First-principles data

With r2SCAN, we obtain for tetragonal Pd2CuAl in I4/mmm an average DOS within approximately ±0.2 eV of the Fermi level of 0.231 states/eV per atom, an average Fermi velocity of 10.33 10⁵ m/s, a Drude ħω_p (rms average over x, y and z) of 7.140 eV, a Drude ħω_p (ab-plane component) of 6.093 eV, a c-axis Drude plasma frequency of 8.871 eV and a (ρλ)_avg over directions of 10.50 10⁻¹⁶ Ω m².
Calculations on monoclinic VIr2Ni2 in C2/m with PBEsol (remark: doubtful: the average over energy may be far from the value at the Fermi level itself, and can even change the other way) yield an average DOS within approximately ±0.2 eV of the Fermi level of 1.285 states/eV per atom.
Calculations on tetragonal Sc4ZrO4 in I4/m with HSE06 yield an average DOS within approximately ±0.2 eV of the Fermi level of 0.321 states/eV per atom.
Calculations on TiV2Ru in F-43m with r2SCAN yield an average DOS within approximately ±0.2 eV of the Fermi level of 1.143 states/eV per atom and an average Fermi velocity of 3.767 10⁵ m/s.
With MS2, we obtain for TaMoCo2 in Pmmm an average DOS within approximately ±0.2 eV of the Fermi level of 0.901 states/eV per atom.
With mBEEF, we obtain for hexagonal Ti4AuSiN2 in P-6m2 an average DOS within approximately ±0.2 eV of the Fermi level of 0.407 states/eV per atom.
Calculations on orthorhombic TiMoSi2 in Immm with r2SCAN yield an average DOS within approximately ±0.2 eV of the Fermi level of 0.559 states/eV per atom, an average Fermi velocity of 5.257 10⁵ m/s, a Drude ħω_p (rms average over x, y and z) of 5.703 eV and a (ρλ)_avg over directions of 8.930 10⁻¹⁶ Ω m².
Calculations on TiMoPd in P4/nmm (on the lattice of VMoPd) with HSE06 yield an average DOS within approximately ±0.2 eV of the Fermi level of 0.425 states/eV per atom.
With PBEsol, we obtain for cubic MnNi2 in Fd-3m (remark: not the ground state) an average DOS within approximately ±0.2 eV of the Fermi level of 0.959 states/eV per atom, a spin polarization near the Fermi level of -55.92 %, a polycrystalline shear modulus in the Voigt-Reuss-Hill approximation of 91.98 GPa, an E_VRH of 235.5 GPa, a single-crystal elastic constant C11 of 275.8 GPa and a single-crystal elastic constant C12 of 130.1 GPa.
Calculations on monoclinic In8SnPb in C2/m (-2.4% biaxial strain in the (010) plane) with MGGAC yield an average DOS within approximately ±0.2 eV of the Fermi level of 0.447 states/eV per atom.
Calculations on orthorhombic Ca2BiSb2 in Immm (-2.4% biaxial strain in the (100) plane) with PBEsol+D3(BJ) yield an average DOS within approximately ±0.2 eV of the Fermi level of 0.381 states/eV per atom, an energy difference ΔE with respect to the unstrained lattice of 6.674 meV/atom and an avg. in-plane stress (+ = tension) of -1.605 GPa.
With optB88-vdW, we obtain for monoclinic Pb2Si3 in C2/m an average DOS within approximately ±0.2 eV of the Fermi level of 0.087 states/eV per atom.